{"formula": "MgZnGe2O6", "sg": "No. 146", "case": "N_O (3-fold site), 1/24 substitution", "xc": "PW91", "remark": "doubtful: it includes the strain energy of another functional's geometry", "substitution energy [eV]": 4.4}
{"formula": "InGaAlN3", "sg": "No. 8", "xc": "r²SCAN", "calculated widest gap near the Fermi level [eV]": 1.597, "calculated gap between filled and empty levels [eV]": 1.597}
{"formula": "rhombohedral indium(II) selenide", "case": "S_Se (site 1 of 2), 1/14 substitution", "xc": "DFT-LDA", "calculated gap between filled and empty levels [eV]": 0.099}
{"formula": "CdI2-type platinum(IV) selenide", "xc": "DFT-LDA", "remark": "doubtful: it includes the strain energy of another functional's geometry", "formation energy [eV per atom]": -0.4}
{"formula": "GaS (gallium monosulfide)", "case": "2D sheet", "xc": "PBE+D3", "electron affinity [eV]": 4.0}
{"formula": "SnBiSbTe4", "sg": "R3m", "case": "Ge substituting for Bi, 1 in 4", "xc": "SevenNet-0 (machine-learned potential)", "remark": "doubtful: it includes the strain energy of another functional's geometry", "substitution energy [eV]": 0.4}
{"formula": "Sb2O5 (diantimony pentoxide)", "sg": "No. 63", "case": "N_O (site 3 of 3), 1/30 substitution", "expt.": "Sb2O5 (phase not stated): band gap 3.0 eV (anodic passive film on the metal)", "xc": "HSE06@PBE", "calculated widest gap near the Fermi level [eV]": 1.845, "calculated gap between filled and empty levels [eV]": 1.845, "net spin moment of the cell [μB]": 1, "largest spin moment on one atom [μB]": 0.280}
{"formula": "CdO", "sg": "Fm-3m", "case": "(110) surface, 10.0 Å film", "xc": "GGA-PBEsol", "work function [eV]": 5.0}
{"formula": "Sn8Sb4Br3Cl", "sg": "No. 166", "xc": "GGA-PBE", "volume [Å³ per atom]": 32}
{"formula": "CoPdSi2(001)", "sg": "No. 4", "case": "4.6-Å-thick slab", "xc": "PET-OMat-S (machine-learned potential)", "surface energy [J/m²]": 0.9}
{"formula": "MoRu3(0001)", "sg": "No. 194", "case": "4.3-Å-thick slab", "xc": "GGA-PBE", "density of states within about 0.2 eV of the Fermi level [states/eV per atom]": 1.141}
{"formula": "InGa7Se8", "case": "2D sheet", "xc": "PET-OMat-S+D3(BJ) (machine-learned potential)", "formation energy [eV per atom]": -0.5}
{"formula": "CsNa2BO3", "case": "(100) film, about 9 Å thick", "xc": "GGA-PBE", "ionization potential [eV]": 4.0}
{"formula": "InGa2Al2As5", "sg": "Imm2", "case": "(010) surface, 4.0 Å film", "xc": "DFT-LDA", "calculated band gap [eV]": 1.4}
{"formula": "tolbachite (cupric chloride)", "case": "2D sheet, 3 ML", "xc": "PBE+D3(BJ)", "net magnetic moment [μB per atom]": 0.3}
{"formula": "W3MoSe8", "sg": "No. 25", "case": "V_W^× (site 1 of 3), simulation box of 24 atoms", "xc": "HSE", "remark": "doubtful: the moment doesn't fit the electron count, so bands are partly filled on this k-mesh", "net spin moment of the cell [μB]": 1.5, "largest spin moment on one atom [μB]": 0.157}
{"formula": "RuRhCoAl3(010)", "sg": "No. 38", "case": "4.1-Å-thick slab", "xc": "r²SCAN", "surface energy [J/m²]": 2.5}
{"formula": "Ag2CO3", "sg": "P21/m", "case": "(001) surface, 15.0 Å film", "xc": "HSE06@PBE", "calculated smallest direct gap [eV]": 2.232}
{"formula": "TaSTe", "sg": "No. 119", "case": "V_Ta^×, simulation box of 24 atoms", "xc": "GGA-PBE", "density of states within about 0.4 eV of the Fermi level [states/eV per atom]": 0.507}
{"formula": "Cs2MoTlF6(110)", "sg": "No. 225", "case": "10.1-Å-thick slab", "xc": "DFT-LDA", "ionization potential [eV]": 3.0}
{"formula": "HfWNi4", "case": "(100) thin film, thickness ≈ 8 Å, indexed as {001} in the underlying tetragonal cell, Co substituted for the outermost Ni", "xc": "GGA-PBEsol", "density of states within about 0.2 eV of the Fermi level [states/eV per atom]": 0.885, "spin polarisation near the Fermi level [%]": 4.51, "largest spin moment on one atom [μB]": 0.659}
{"formula": "PbTi3O8", "sg": "Cmmm", "case": "neutral O vacancy (next to 1 Pb and 2 Ti), 24-atom cell, from the pure elements", "xc": "GGA-PBE", "remark": "doubtful: it includes the strain energy of another functional's geometry", "formation energy [eV]": 1.3}
{"formula": "Co (cobalt metal)", "case": "(0001) thin film, thickness ~14 Å, Ir replacing the outermost Co atoms", "xc": "LDA (VWN)", "calculated band gap [eV]": 0.0}
{"formula": "HfTi2VO8", "sg": "No. 6", "xc": "GGA-PBEsol", "remark": "doubtful", "calculated widest gap near the Fermi level [eV]": 1.202}